DFT results

Task: estimate the r2SCAN on HSE06 geometries result for S on O's site in alpha-quartz SiO2 (P3221) (charge +1, spin 1/2, about C1 symmetry, nucleus: O with 2 Si at 1.58 to 1.63 Å, 3.01 Å from the atom with the most spin) (remark: in a test radical the isotropic part was over 25% off the all-electron value).
Answer: isotropic part of the ¹⁷O hyperfine tensor -3.93 MHz and oxygen-17 anisotropic hyperfine constant b, defined by A∥ = a + 2b -6.54 MHz

Task: estimate the DD-PBE0 on HSE06 geometries result for substitutional W on the Hf site in monoclinic hafnium oxide (charge -2, spin 1, about C1 symmetry, nucleus: O with 3 Hf at 2.06 to 2.13 Å, 2.8 Å from the atom with the most spin) (remark: this charge is never the stable one).
Answer: isotropic part of the ¹⁷O hyperfine tensor -12.4 MHz, oxygen-17 anisotropic hyperfine constant b, defined by A∥ = a + 2b -1.26 MHz, ¹⁷O quadrupolar coupling constant CQ 0.94 MHz and local spin population from Voronoi analysis 0.034 electrons